Simulation summary

Calculations on WGeSi (C2/c) with DFT-r2SCAN yield a mean distance from the W site to its 10 nearest neighbours of 2.673 Å.